Relaxed structures from a DFT study of a Si vacancy near the interface of pseudomorphic Si on Si0.75Ge0.25(001)

They can include metastable forms and reference structures, such as a clean host or a free molecule. Learned potentials proposed many of the starting structures, and made any amorphous part.

A periodic cell (Ge30Si209, charge -4), relaxed in r2SCAN:
239
Lattice="12.287 0 0 0 12.287 0 0 0 32.6992" pbc="T T T"
Si 8.006 0.571 0.66
Si 11.687 1.839 0.667
Si 3.079 3.025 0.68
Si 6.75 4.291 0.657
Ge 10.454 5.499 0.695
Si 1.857 6.717 0.688
Si 5.532 7.97 0.682
Ge 9.218 9.192 0.691
Ge 0.648 10.374 0.669
Si 4.327 11.64 0.685
Si 3.708 1.196 2.048
Si 2.439 4.864 2.029
Si 6.171 6.133 2.021
Ge 7.392 2.437 2.05
Si 11.085 3.638 2.077
Si 9.848 7.352 2.098
Si 1.251 8.53 2.086
Si 4.911 9.801 2.061
Si 8.561 11.053 2.064
Ge 0.027 12.285 2.063
Si 1.895 0.598 3.434
Si 5.53 1.796 3.426
Si 9.259 3.041 3.442
Si 0.618 4.298 3.426
Ge 4.294 5.529 3.403
Si 7.988 6.753 3.404
Si 11.693 7.951 3.449
Si 3.075 9.204 3.438
Si 6.741 10.431 3.432
Ge 10.411 11.66 3.468
Ge 1.229 2.441 4.831
Ge 4.922 3.643 4.839
Ge 8.615 4.907 4.816
Si 0.008 6.117 4.82
Si 3.648 7.37 4.805
Si 7.368 8.578 4.753
Si 11.079 9.785 4.794
Si 2.497 11.061 4.79
Si 6.149 12.276 4.803
Si 9.817 1.242 4.856
Si 7.965 0.642 6.181
Si 11.645 1.841 6.231
Si 3.063 3.072 6.245
Si 6.771 4.287 6.226
Si 10.478 5.512 6.214
Si 1.839 6.74 6.186
Ge 5.532 7.951 6.167
Ge 9.221 9.16 6.164
Ge 0.629 10.46 6.185
Si 4.303 11.72 6.164
Si 1.22 8.574 7.54
Si 12.284 0.028 7.602
Si 3.689 1.236 7.577
Si 7.371 2.459 7.577
Si 11.059 3.683 7.595
Si 2.451 4.919 7.578
Si 6.137 6.104 7.585
Si 9.81 7.314 7.579
Ge 4.927 9.874 7.559
Ge 8.616 11.078 7.574
Si 1.845 0.647 8.943
Si 5.525 1.88 8.931
Si 9.206 3.068 8.949
Si 4.297 5.501 8.938
Si 7.974 6.72 8.93
Si 0.615 4.314 8.951
Ge 11.659 7.997 8.956
Ge 3.028 9.239 8.954
Si 6.77 10.46 8.957
Si 10.468 11.694 8.979
Ge 6.168 0.04 10.327
Si 9.814 1.236 10.318
Si 1.255 2.488 10.308
Si 4.905 3.689 10.329
Si 8.558 4.899 10.303
Si 0.02 6.141 10.331
Ge 7.377 8.594 10.33
Si 2.392 11.102 10.324
Ge 3.686 7.344 10.356
Si 11.047 9.865 10.361
Si 8.015 0.656 11.736
Ge 11.685 1.839 11.695
Si 3.062 3.105 11.703
Si 6.742 4.316 11.697
Ge 10.407 5.58 11.68
Si 1.816 6.756 11.735
Si 5.539 7.965 11.74
Si 9.215 9.269 11.73
Si 0.604 10.463 11.717
Ge 4.248 11.711 11.711
Si 3.63 1.281 13.089
Si 7.375 2.5 13.071
Ge 11.039 3.719 13.127
Si 2.456 4.932 13.087
Si 6.14 6.138 13.096
Si 9.779 7.427 13.083
Si 1.24 8.626 13.062
Ge 4.911 9.823 13.118
Si 8.602 11.101 13.1
Si 0.001 12.276 13.108
Ge 11.651 8.051 14.446
Si 1.832 0.617 14.46
Ge 5.507 1.889 14.464
Si 9.152 3.137 14.483
Si 0.64 4.331 14.457
Si 4.287 5.562 14.458
Si 7.967 6.79 14.46
Si 3.033 9.22 14.485
Si 6.779 10.482 14.48
Si 10.44 11.708 14.465
Si 6.125 0.013 15.839
Si 3.672 7.393 15.836
Si 7.363 8.628 15.824
Si 2.44 11.077 15.829
Ge 9.804 1.287 15.862
Ge 1.232 2.486 15.861
Si 4.891 3.759 15.861
Si 8.559 4.968 15.855
Ge 0.008 6.161 15.861
Si 11.038 9.899 15.853
Si 7.929 0.642 17.218
Si 6.712 4.372 17.232
Si 10.406 5.549 17.215
Si 1.864 6.807 17.241
Si 5.517 8.024 17.185
Si 9.196 9.247 17.186
Si 0.603 10.492 17.205
Si 4.28 11.704 17.187
Si 11.664 1.921 17.273
Si 3.083 3.149 17.25
Si 3.681 1.27 18.548
Si 9.812 7.404 18.538
Si 4.897 9.861 18.536
Si 8.579 11.086 18.546
Si 12.282 0.049 18.568
Si 7.341 2.503 18.556
Si 11.071 3.779 18.636
Si 2.44 4.982 18.628
Si 6.065 6.208 18.612
Si 1.218 8.65 18.573
Si 1.84 0.688 19.913
Si 5.502 1.898 19.922
Si 9.197 3.097 19.904
Si 7.97 6.786 19.89
Si 11.645 8.005 19.902
Si 3.078 9.265 19.913
Si 6.743 10.465 19.894
Si 10.428 11.694 19.892
Si 0.611 4.474 20.044
Si 4.204 5.671 20.042
Si 6.126 0.026 21.246
Si 9.825 1.244 21.24
Si 8.577 4.932 21.242
Si 7.377 8.621 21.245
Si 11.078 9.861 21.227
Si 2.427 11.104 21.234
Si 1.222 2.536 21.269
Si 4.861 3.75 21.276
Si 0.063 6.376 21.47
Si 3.494 7.526 21.469
Si 7.989 0.605 22.585
Si 11.696 1.782 22.59
Si 6.74 4.315 22.594
Si 10.438 5.52 22.568
Si 5.526 8.018 22.57
Si 9.245 9.194 22.576
Si 0.712 10.173 22.571
Si 4.28 11.698 22.588
Si 3.014 3.224 22.656
Si 1.536 7.681 23.255
Si 3.663 1.285 23.917
Si 7.373 2.452 23.927
Si 11.081 3.657 23.921
Si 2.361 5.182 23.935
Si 6.113 6.155 23.936
Si 9.832 7.332 23.943
Si 4.923 9.834 23.939
Si 8.623 11.034 23.921
Si 0.059 12.132 23.853
Si 11.864 7.831 25.044
Si 3.012 8.983 25.039
Si 1.851 0.533 25.239
Si 10.503 11.603 25.239
Si 5.532 1.816 25.27
Si 9.237 3.035 25.264
Si 0.649 4.254 25.276
Si 4.28 5.486 25.281
Si 7.981 6.727 25.269
Si 6.781 10.42 25.268
Si 11.164 9.685 26.475
Si 2.464 10.885 26.467
Si 9.861 1.167 26.593
Si 1.238 2.383 26.595
Si 4.929 3.651 26.617
Si 8.609 4.876 26.617
Si 12.282 6.091 26.598
Si 3.718 7.348 26.598
Si 7.392 8.568 26.617
Si 6.154 12.25 26.61
Si 8.01 0.568 27.949
Si 3.08 3.015 27.949
Si 1.86 6.714 27.932
Si 9.296 9.155 27.893
Si 0.645 10.371 27.894
Si 4.28 11.576 27.889
Si 11.691 1.793 27.96
Si 6.77 4.253 27.969
Si 10.458 5.483 27.964
Si 5.549 7.946 27.963
Si 3.69 1.15 29.271
Si 7.392 2.405 29.313
Si 11.071 3.638 29.317
Si 2.47 4.873 29.294
Si 6.155 6.101 29.314
Si 9.843 7.329 29.301
Si 1.251 8.554 29.29
Si 4.934 9.787 29.297
Si 8.648 10.997 29.273
Si 0.028 12.215 29.273
Si 1.857 0.561 30.646
Si 5.533 1.782 30.646
Si 11.692 7.944 30.643
Si 6.787 10.405 30.635
Si 10.474 11.633 30.642
Si 9.227 3.026 30.671
Si 0.636 4.264 30.659
Si 4.306 5.487 30.663
Si 7.995 6.726 30.657
Si 3.094 9.17 30.653
Si 9.855 1.183 32.017
Si 1.246 2.414 32.006
Si 4.914 3.635 32.009
Si 8.591 4.876 32.002
Si 0.034 6.116 32.006
Si 3.695 7.333 32.027
Si 7.356 8.561 32.002
Si 11.071 9.785 31.981
Si 2.511 11.021 32
Si 6.168 12.239 32.009

A periodic cell (Ge30Si209, charge -3, net moment 1 μB), relaxed in r2SCAN:
239
Lattice="12.287 0 0 0 12.287 0 0 0 32.6992" pbc="T T T"
Si 8.004 0.571 0.661
Si 11.686 1.838 0.668
Si 3.077 3.024 0.681
Si 6.749 4.291 0.658
Ge 10.452 5.498 0.695
Si 1.856 6.717 0.688
Si 5.529 7.97 0.682
Ge 9.216 9.191 0.691
Ge 0.646 10.375 0.669
Si 4.326 11.639 0.684
Si 3.707 1.196 2.048
Si 2.438 4.864 2.029
Si 6.17 6.134 2.022
Ge 7.39 2.437 2.051
Si 11.083 3.638 2.077
Si 9.848 7.351 2.096
Si 1.25 8.531 2.085
Si 4.91 9.801 2.061
Si 8.561 11.052 2.063
Ge 0.025 12.285 2.062
Si 1.893 0.597 3.434
Si 5.529 1.795 3.426
Si 9.257 3.04 3.443
Si 0.617 4.296 3.426
Ge 4.293 5.529 3.404
Si 7.987 6.753 3.404
Si 11.692 7.951 3.448
Si 3.074 9.203 3.437
Si 6.739 10.43 3.432
Ge 10.41 11.659 3.467
Ge 1.229 2.441 4.832
Ge 4.921 3.644 4.839
Ge 8.616 4.907 4.816
Si 0.009 6.117 4.82
Si 3.649 7.37 4.805
Si 7.367 8.578 4.754
Si 11.079 9.786 4.795
Si 2.495 11.06 4.79
Si 6.149 12.276 4.804
Si 9.816 1.242 4.857
Si 7.964 0.642 6.183
Si 11.644 1.839 6.231
Si 3.062 3.072 6.244
Si 6.771 4.287 6.225
Si 10.479 5.511 6.213
Si 1.84 6.739 6.186
Ge 5.532 7.951 6.167
Ge 9.221 9.16 6.164
Ge 0.627 10.459 6.185
Si 4.303 11.719 6.164
Si 1.221 8.575 7.54
Si 12.285 0.028 7.601
Si 3.689 1.235 7.578
Si 7.371 2.46 7.577
Si 11.059 3.683 7.594
Si 2.452 4.919 7.578
Si 6.138 6.105 7.583
Si 9.812 7.314 7.577
Ge 4.927 9.874 7.559
Ge 8.617 11.077 7.573
Si 1.845 0.645 8.943
Si 5.525 1.879 8.932
Si 9.207 3.068 8.949
Si 4.298 5.502 8.939
Si 7.976 6.72 8.929
Si 0.616 4.314 8.951
Ge 11.66 7.997 8.956
Ge 3.029 9.238 8.954
Si 6.77 10.46 8.957
Si 10.468 11.693 8.979
Ge 6.168 0.038 10.327
Si 9.815 1.236 10.319
Si 1.256 2.488 10.309
Si 4.907 3.689 10.329
Si 8.561 4.9 10.303
Si 0.021 6.141 10.332
Ge 7.38 8.595 10.329
Si 2.394 11.101 10.324
Ge 3.688 7.345 10.355
Si 11.05 9.865 10.361
Si 8.015 0.656 11.736
Ge 11.685 1.839 11.695
Si 3.063 3.104 11.701
Si 6.743 4.315 11.696
Ge 10.409 5.58 11.681
Si 1.818 6.756 11.735
Si 5.542 7.965 11.738
Si 9.217 9.268 11.729
Si 0.605 10.462 11.717
Ge 4.25 11.71 11.71
Si 3.632 1.28 13.089
Si 7.377 2.501 13.07
Ge 11.041 3.719 13.127
Si 2.459 4.932 13.087
Si 6.142 6.139 13.095
Si 9.782 7.427 13.082
Si 1.242 8.626 13.062
Ge 4.914 9.823 13.118
Si 8.604 11.101 13.1
Si 0.002 12.276 13.108
Ge 11.653 8.051 14.447
Si 1.833 0.618 14.461
Ge 5.508 1.888 14.464
Si 9.154 3.137 14.484
Si 0.642 4.331 14.458
Si 4.289 5.562 14.458
Si 7.969 6.79 14.46
Si 3.036 9.221 14.485
Si 6.78 10.482 14.48
Si 10.442 11.708 14.466
Si 6.127 0.014 15.839
Si 3.675 7.393 15.836
Si 7.365 8.629 15.824
Si 2.443 11.078 15.829
Ge 9.806 1.287 15.862
Ge 1.234 2.487 15.861
Si 4.893 3.759 15.86
Si 8.561 4.968 15.855
Ge 0.01 6.161 15.861
Si 11.04 9.899 15.853
Si 7.931 0.642 17.218
Si 3.085 3.149 17.25
Si 6.714 4.371 17.232
Si 10.408 5.549 17.214
Si 1.865 6.807 17.24
Si 5.519 8.024 17.184
Si 9.198 9.247 17.186
Si 0.605 10.492 17.204
Si 4.282 11.704 17.187
Si 11.665 1.921 17.272
Si 3.682 1.271 18.548
Si 9.814 7.404 18.538
Si 4.9 9.861 18.535
Si 8.581 11.087 18.546
Si 12.283 0.05 18.568
Si 7.342 2.503 18.557
Si 11.072 3.78 18.635
Si 2.441 4.983 18.628
Si 6.067 6.209 18.612
Si 1.22 8.65 18.572
Si 1.842 0.688 19.913
Si 5.503 1.898 19.922
Si 9.198 3.097 19.905
Si 7.971 6.787 19.89
Si 11.646 8.005 19.902
Si 3.08 9.265 19.912
Si 6.744 10.466 19.894
Si 10.429 11.695 19.892
Si 0.612 4.474 20.044
Si 4.205 5.671 20.042
Si 6.126 0.027 21.246
Si 9.826 1.244 21.24
Si 8.577 4.932 21.242
Si 7.378 8.621 21.245
Si 11.078 9.861 21.226
Si 2.429 11.104 21.233
Si 1.223 2.536 21.269
Si 4.861 3.751 21.276
Si 0.064 6.376 21.47
Si 3.495 7.526 21.468
Si 7.989 0.606 22.585
Si 11.697 1.782 22.59
Si 6.74 4.315 22.594
Si 10.438 5.521 22.569
Si 5.526 8.019 22.57
Si 9.245 9.195 22.576
Si 0.712 10.173 22.569
Si 4.28 11.698 22.589
Si 3.013 3.225 22.656
Si 1.536 7.678 23.254
Si 3.662 1.286 23.917
Si 7.372 2.453 23.927
Si 11.081 3.657 23.921
Si 2.359 5.185 23.936
Si 6.113 6.155 23.936
Si 9.832 7.332 23.944
Si 4.922 9.834 23.939
Si 8.622 11.034 23.921
Si 0.058 12.131 23.853
Si 11.863 7.831 25.044
Si 3.01 8.983 25.039
Si 1.85 0.533 25.239
Si 10.502 11.603 25.239
Si 5.531 1.816 25.27
Si 9.236 3.035 25.264
Si 0.648 4.255 25.276
Si 4.279 5.487 25.281
Si 7.979 6.728 25.269
Si 6.779 10.42 25.268
Si 11.163 9.686 26.476
Si 2.462 10.886 26.468
Si 9.859 1.168 26.594
Si 1.236 2.384 26.595
Si 4.927 3.652 26.617
Si 8.607 4.877 26.617
Si 12.28 6.092 26.599
Si 3.716 7.348 26.598
Si 7.39 8.569 26.617
Si 6.153 12.25 26.61
Si 8.008 0.568 27.95
Si 3.078 3.015 27.948
Si 1.858 6.714 27.932
Si 9.294 9.155 27.893
Si 0.644 10.37 27.894
Si 4.278 11.576 27.889
Si 11.689 1.793 27.96
Si 6.768 4.253 27.969
Si 10.455 5.483 27.965
Si 5.546 7.947 27.963
Si 3.689 1.15 29.271
Si 7.39 2.405 29.313
Si 11.069 3.638 29.317
Si 2.468 4.873 29.294
Si 6.152 6.101 29.314
Si 9.84 7.33 29.301
Si 1.249 8.555 29.29
Si 4.932 9.787 29.297
Si 8.647 10.997 29.273
Si 0.026 12.215 29.273
Si 1.855 0.561 30.646
Si 5.531 1.782 30.646
Si 11.69 7.944 30.643
Si 6.785 10.404 30.635
Si 10.472 11.632 30.642
Si 9.225 3.025 30.671
Si 0.634 4.264 30.659
Si 4.304 5.487 30.663
Si 7.993 6.725 30.657
Si 3.092 9.17 30.653
Si 9.853 1.183 32.018
Si 1.244 2.414 32.006
Si 4.912 3.636 32.01
Si 8.589 4.876 32.003
Si 0.032 6.117 32.006
Si 3.693 7.333 32.027
Si 7.354 8.561 32.003
Si 11.069 9.786 31.982
Si 2.509 11.021 32
Si 6.167 12.24 32.009

A periodic cell (Ge30Si209, charge -3, net moment 1 μB), relaxed in r2SCAN:
239
Lattice="12.287 0 0 0 12.287 0 0 0 32.6992" pbc="T T T"
Si 7.99 0.598 0.668
Si 11.672 1.872 0.67
Si 3.067 3.06 0.688
Si 6.742 4.33 0.669
Ge 10.438 5.528 0.691
Si 1.846 6.748 0.69
Si 5.522 8 0.686
Ge 9.206 9.218 0.693
Ge 0.637 10.402 0.67
Si 4.314 11.669 0.692
Si 2.428 4.895 2.034
Si 6.163 6.167 2.032
Ge 0.016 0.026 2.061
Si 3.696 1.225 2.052
Ge 7.379 2.465 2.053
Si 11.07 3.668 2.078
Si 9.839 7.377 2.097
Si 1.242 8.558 2.087
Si 4.904 9.828 2.065
Si 8.552 11.077 2.066
Si 1.884 0.616 3.435
Si 5.522 1.815 3.429
Si 9.249 3.057 3.444
Si 0.608 4.316 3.428
Ge 4.287 5.548 3.408
Si 7.984 6.774 3.41
Si 11.687 7.968 3.449
Si 3.069 9.221 3.439
Si 6.734 10.448 3.435
Ge 10.405 11.676 3.467
Si 6.145 0.005 4.805
Ge 1.222 2.457 4.832
Ge 4.915 3.659 4.841
Ge 8.61 4.922 4.818
Si 0.004 6.133 4.822
Si 3.644 7.386 4.808
Si 7.364 8.595 4.758
Si 11.075 9.8 4.795
Si 2.49 11.077 4.79
Si 9.812 1.256 4.857
Si 7.963 0.648 6.182
Si 11.642 1.844 6.23
Si 3.059 3.077 6.245
Si 6.768 4.292 6.225
Si 10.477 5.516 6.213
Si 1.838 6.745 6.186
Ge 5.531 7.956 6.168
Ge 9.221 9.166 6.165
Ge 0.627 10.464 6.184
Si 4.301 11.725 6.163
Si 1.22 8.577 7.539
Si -0.001 0.03 7.6
Si 3.689 1.238 7.577
Si 7.371 2.462 7.576
Si 11.059 3.685 7.594
Si 2.451 4.921 7.579
Si 6.137 6.106 7.583
Si 9.811 7.316 7.576
Ge 4.927 9.877 7.557
Ge 8.617 11.081 7.572
Si 1.849 0.638 8.942
Si 5.528 1.873 8.932
Si 9.21 3.06 8.948
Si 4.3 5.494 8.94
Si 7.977 6.71 8.926
Si 0.619 4.305 8.951
Ge 11.663 7.988 8.954
Ge 3.033 9.23 8.951
Si 6.773 10.454 8.953
Si 10.472 11.686 8.975
Ge 6.174 0.029 10.324
Si 9.822 1.226 10.315
Si 1.263 2.477 10.307
Si 4.911 3.679 10.33
Si 8.563 4.888 10.302
Si 0.024 6.131 10.33
Ge 7.38 8.583 10.322
Si 2.4 11.09 10.32
Ge 3.691 7.335 10.354
Si 11.053 9.854 10.356
Si 8.025 0.636 11.731
Ge 11.696 1.816 11.69
Si 3.072 3.084 11.703
Si 6.749 4.296 11.697
Ge 10.414 5.56 11.678
Si 1.823 6.735 11.733
Si 5.548 7.948 11.735
Si 9.221 9.246 11.719
Si 0.613 10.44 11.708
Ge 4.26 11.688 11.706
Si 3.645 1.254 13.087
Si 7.388 2.477 13.068
Ge 11.053 3.695 13.118
Si 2.466 4.91 13.086
Si 6.15 6.121 13.092
Si 9.786 7.407 13.076
Si 1.248 8.604 13.058
Ge 4.924 9.802 13.118
Si 8.608 11.072 13.088
Si 0.011 12.248 13.099
Ge 11.66 8.02 14.44
Si 10.449 11.662 14.446
Si 1.845 0.58 14.45
Ge 5.527 1.846 14.463
Si 9.172 3.105 14.476
Si 0.65 4.298 14.456
Si 4.3 5.532 14.454
Si 7.977 6.768 14.457
Si 3.045 9.191 14.479
Si 6.794 10.452 14.481
Ge 9.809 1.23 15.834
Ge 1.24 2.441 15.846
Si 4.913 3.72 15.845
Si 8.585 4.942 15.839
Si 3.687 7.365 15.831
Si 7.379 8.603 15.833
Si 11.048 9.862 15.848
Si 2.453 11.042 15.827
Ge 0.018 6.131 15.855
Si 6.144 12.258 15.853
Si 7.96 0.591 17.227
Si 11.663 1.84 17.235
Si 3.104 3.09 17.22
Si 6.747 4.327 17.203
Si 10.419 5.526 17.217
Si 1.877 6.771 17.229
Si 5.527 7.995 17.186
Si 9.217 9.214 17.199
Si 0.613 10.449 17.198
Si 4.29 11.656 17.194
Si 3.691 1.224 18.546
Si 7.364 2.464 18.54
Si 11.052 3.69 18.565
Si 2.462 4.922 18.577
Si 6.114 6.162 18.571
Si 9.839 7.383 18.569
Si 1.232 8.611 18.57
Si 4.9 9.819 18.564
Si 8.618 11.044 18.578
Si 0.002 12.279 18.57
Si 1.853 0.608 19.909
Si 5.528 1.853 19.897
Si 9.207 3.059 19.899
Si 0.608 4.318 19.916
Si 7.978 6.767 19.9
Si 11.684 7.987 19.937
Si 3.062 9.222 19.944
Si 6.757 10.436 19.903
Si 4.264 5.58 19.959
Si 10.48 11.625 19.95
Si 6.153 0.008 21.241
Si 9.843 1.216 21.246
Si 1.228 2.459 21.24
Si 4.898 3.697 21.248
Si 8.587 4.908 21.24
Si 0.025 6.151 21.295
Si 7.368 8.601 21.267
Si 2.433 11.064 21.291
Si 3.565 7.388 21.366
Si 11.172 9.818 21.358
Si 7.998 0.607 22.591
Si 11.682 1.835 22.597
Si 3.059 3.084 22.599
Si 6.745 4.304 22.591
Si 10.427 5.528 22.579
Si 5.497 8.003 22.602
Si 9.244 9.198 22.599
Si 4.315 11.678 22.583
Si 1.676 6.908 22.817
Si 0.775 10.303 22.801
Si 3.683 1.231 23.93
Si 7.373 2.455 23.932
Si 11.058 3.687 23.929
Si 2.417 4.945 23.91
Si 6.122 6.15 23.937
Si 8.622 11.049 23.938
Si 0.037 12.259 23.906
Si 9.864 7.36 23.958
Si 4.882 9.842 23.958
Si 11.882 7.939 25.052
Si 2.868 9.261 25.055
Si 1.842 0.622 25.286
Si 5.524 1.851 25.278
Si 9.22 3.061 25.278
Si 0.613 4.295 25.288
Si 4.259 5.551 25.266
Si 7.987 6.752 25.264
Si 6.759 10.446 25.265
Si 10.486 11.649 25.268
Si 3.61 7.466 26.503
Si 11.136 9.732 26.504
Si 6.144 -0.001 26.621
Si 9.843 1.206 26.617
Si 1.228 2.459 26.628
Si 4.902 3.707 26.613
Si 8.597 4.909 26.622
Si 12.269 6.169 26.576
Si 7.374 8.598 26.611
Si 2.473 11.034 26.573
Si 1.838 6.771 27.92
Si 5.482 7.992 27.904
Si 9.265 9.206 27.908
Si 0.622 10.432 27.92
Si 7.991 0.609 27.966
Si 11.676 1.838 27.976
Si 3.072 3.08 27.973
Si 6.748 4.3 27.967
Si 10.453 5.525 27.954
Si 4.288 11.673 27.953
Si 3.69 1.23 29.316
Si 7.368 2.453 29.318
Si 11.056 3.687 29.322
Si 2.458 4.94 29.297
Si 6.117 6.16 29.288
Si 9.827 7.37 29.295
Si 1.233 8.603 29.293
Si 4.915 9.823 29.291
Si 8.621 11.039 29.291
Si 0.008 12.265 29.298
Si 7.969 6.766 30.639
Si 11.675 7.982 30.643
Si 6.762 10.437 30.642
Si 1.844 0.608 30.661
Si 5.527 1.842 30.68
Si 9.209 3.068 30.671
Si 0.625 4.31 30.659
Si 4.294 5.536 30.668
Si 3.08 9.208 30.654
Si 10.451 11.674 30.656
Si 9.833 1.224 32.024
Si 1.232 2.459 32.014
Si 4.904 3.691 32.028
Si 8.569 4.919 31.997
Si 0.019 6.156 32.009
Si 3.683 7.375 32.032
Si 7.343 8.594 32.003
Si 11.057 9.821 31.985
Si 2.499 11.058 32.004
Si 6.15 12.274 32.017

A periodic cell (Ge30Si209, charge -3, net moment 1 μB), relaxed in r2SCAN:
239
Lattice="12.287 0 0 0 12.287 0 0 0 32.6992" pbc="T T T"
Si 7.992 0.605 0.661
Si 11.674 1.873 0.672
Si 3.064 3.061 0.69
Si 6.739 4.324 0.662
Ge 10.442 5.527 0.696
Si 1.846 6.748 0.691
Si 5.521 7.998 0.684
Ge 9.206 9.221 0.69
Ge 0.636 10.404 0.672
Si 4.308 11.672 0.696
Si 2.428 4.895 2.036
Si 6.162 6.163 2.027
Ge 0.015 0.026 2.062
Si 3.692 1.227 2.056
Ge 7.378 2.466 2.053
Si 11.072 3.667 2.081
Si 9.839 7.379 2.095
Si 1.242 8.559 2.087
Si 4.903 9.828 2.063
Si 8.553 11.082 2.061
Si 1.882 0.616 3.438
Si 5.521 1.814 3.429
Si 9.248 3.058 3.444
Si 0.609 4.316 3.431
Ge 4.288 5.548 3.407
Si 7.983 6.772 3.406
Si 11.686 7.968 3.448
Si 3.069 9.22 3.439
Si 6.735 10.45 3.43
Ge 10.403 11.677 3.466
Si 6.145 0.004 4.804
Ge 1.222 2.458 4.835
Ge 4.916 3.659 4.841
Ge 8.611 4.923 4.817
Si 0.003 6.134 4.822
Si 3.645 7.386 4.808
Si 7.364 8.595 4.754
Si 11.075 9.801 4.794
Si 2.49 11.076 4.79
Si 9.811 1.256 4.857
Si 7.962 0.647 6.182
Si 11.641 1.844 6.231
Si 3.061 3.077 6.245
Si 6.769 4.292 6.225
Si 10.477 5.516 6.213
Si 1.838 6.745 6.186
Ge 5.532 7.957 6.166
Ge 9.22 9.165 6.164
Ge 0.626 10.464 6.184
Si 4.302 11.724 6.163
Si 1.22 8.577 7.539
Si 12.286 0.029 7.6
Si 3.691 1.237 7.576
Si 7.371 2.462 7.576
Si 11.059 3.685 7.594
Si 2.452 4.922 7.579
Si 6.138 6.108 7.583
Si 9.811 7.316 7.576
Ge 4.928 9.876 7.557
Ge 8.616 11.079 7.572
Si 1.851 0.636 8.94
Si 5.529 1.872 8.931
Si 9.209 3.06 8.948
Si 4.301 5.495 8.939
Si 7.978 6.711 8.927
Si 0.619 4.306 8.95
Ge 11.662 7.988 8.953
Ge 3.033 9.229 8.951
Si 6.773 10.452 8.955
Si 10.471 11.685 8.975
Ge 6.174 0.028 10.324
Si 9.821 1.225 10.314
Si 1.264 2.476 10.303
Si 4.912 3.679 10.328
Si 8.564 4.889 10.302
Si 0.025 6.131 10.33
Ge 7.381 8.582 10.326
Si 2.4 11.089 10.32
Ge 3.692 7.335 10.355
Si 11.052 9.853 10.356
Si 8.025 0.636 11.731
Ge 11.698 1.815 11.685
Si 3.072 3.083 11.699
Si 6.75 4.296 11.697
Ge 10.415 5.561 11.677
Si 1.824 6.735 11.733
Si 5.548 7.945 11.739
Si 9.222 9.247 11.723
Si 0.613 10.439 11.708
Ge 4.26 11.686 11.706
Si 3.642 1.253 13.082
Si 7.389 2.476 13.067
Ge 11.059 3.693 13.112
Si 2.468 4.909 13.084
Si 6.149 6.116 13.097
Si 9.786 7.406 13.078
Si 1.249 8.604 13.058
Ge 4.924 9.801 13.12
Si 8.608 11.075 13.092
Si 0.01 12.248 13.097
Si 1.843 0.579 14.447
Ge 11.661 8.02 14.44
Ge 5.522 1.848 14.457
Si 9.181 3.101 14.469
Si 0.653 4.298 14.453
Si 4.298 5.526 14.46
Si 7.978 6.765 14.459
Si 3.045 9.19 14.481
Si 6.794 10.454 14.483
Si 10.452 11.667 14.45
Ge 9.816 1.238 15.842
Ge 1.24 2.44 15.844
Si 8.596 4.934 15.831
Si 3.687 7.362 15.831
Si 7.38 8.602 15.834
Si 11.049 9.863 15.848
Si 2.449 11.043 15.825
Si 6.136 12.265 15.848
Si 4.908 3.711 15.852
Ge 0.022 6.129 15.853
Si 7.952 0.601 17.215
Si 11.673 1.853 17.248
Si 3.095 3.074 17.232
Si 6.759 4.315 17.188
Si 10.426 5.521 17.214
Si 1.879 6.768 17.23
Si 5.527 7.995 17.186
Si 9.22 9.213 17.199
Si 0.612 10.451 17.2
Si 4.285 11.66 17.192
Si 7.364 2.464 18.546
Si 6.143 6.15 18.545
Si 3.673 1.205 18.571
Si 11.07 3.708 18.588
Si 2.465 4.917 18.579
Si 9.852 7.377 18.564
Si 1.232 8.611 18.568
Si 4.888 9.824 18.558
Si 8.594 11.052 18.556
Si 0 12.282 18.573
Si 5.525 1.837 19.901
Si 9.21 3.075 19.903
Si 4.307 5.544 19.916
Si 7.992 6.764 19.89
Si 11.688 7.993 19.939
Si 3.06 9.214 19.944
Si 6.744 10.438 19.892
Si 10.441 11.656 19.913
Si 1.836 0.569 19.953
Si 0.624 4.353 19.959
Si 9.824 1.226 21.245
Si 4.917 3.686 21.247
Si 8.619 4.929 21.25
Si 7.368 8.6 21.241
Si 1.228 2.459 21.251
Si 3.657 7.357 21.292
Si 11.087 9.845 21.294
Si 6.122 12.274 21.251
Si 0.097 6.221 21.36
Si 2.365 10.987 21.36
Si 7.976 0.606 22.589
Si 11.667 1.845 22.598
Si 3.074 3.073 22.601
Si 6.768 4.305 22.59
Si 10.466 5.571 22.596
Si 5.532 7.986 22.579
Si 9.208 9.216 22.578
Si 4.278 11.635 22.6
Si 1.887 6.965 22.813
Si 0.574 10.241 22.816
Si 3.678 1.211 23.929
Si 7.372 2.455 23.934
Si 11.065 3.707 23.928
Si 2.466 4.949 23.905
Si 6.144 6.145 23.936
Si 8.598 11.055 23.938
Si 12.273 12.256 23.907
Si 9.861 7.411 23.956
Si 4.88 9.79 23.955
Si 11.82 8.15 25.061
Si 2.913 9.057 25.052
Si 1.824 0.589 25.266
Si 5.524 1.831 25.274
Si 9.219 3.082 25.275
Si 0.63 4.332 25.266
Si 4.302 5.515 25.281
Si 7.998 6.768 25.266
Si 6.744 10.431 25.266
Si 10.44 11.688 25.285
Si 0.01 6.26 26.507
Si 2.444 10.946 26.505
Si 9.82 1.238 26.628
Si 1.229 2.461 26.602
Si 4.923 3.677 26.622
Si 8.608 4.928 26.619
Si 3.679 7.4 26.566
Si 7.373 8.6 26.623
Si 11.061 9.808 26.575
Si 6.131 12.269 26.619
Si 10.485 5.566 27.913
Si 1.844 6.77 27.921
Si 5.516 7.977 27.945
Si 0.616 10.438 27.923
Si 4.253 11.635 27.914
Si 7.973 0.613 27.971
Si 11.678 1.853 27.966
Si 3.07 3.069 27.963
Si 6.764 4.299 27.971
Si 9.226 9.223 27.953
Si 3.679 1.206 29.292
Si 7.366 2.454 29.325
Si 11.066 3.714 29.297
Si 2.451 4.93 29.292
Si 6.134 6.145 29.311
Si 9.831 7.373 29.297
Si 1.232 8.604 29.291
Si 4.909 9.822 29.293
Si 8.601 11.057 29.316
Si 0.012 12.279 29.294
Si 11.677 7.984 30.645
Si 1.843 0.611 30.662
Si 5.515 1.834 30.667
Si 9.22 3.078 30.658
Si 0.624 4.309 30.659
Si 4.289 5.532 30.665
Si 7.982 6.758 30.652
Si 3.076 9.208 30.656
Si 6.746 10.446 30.655
Si 10.455 11.68 30.653
Si 9.84 1.233 32.018
Si 1.232 2.461 32.015
Si 4.895 3.684 32.021
Si 8.576 4.913 32.003
Si 0.021 6.157 32.01
Si 3.681 7.373 32.031
Si 7.342 8.594 32.002
Si 11.058 9.825 31.983
Si 2.496 11.059 32.004
Si 6.141 12.282 32.024
